Calculated properties

With HSE06+D3, we obtain for GaIn3TeSe2S [P2/m] an enthalpy of mixing ΔH_mix from the P2/m end members Ga4TeSe2S and In4TeSe2S of 28.20 meV atom⁻¹.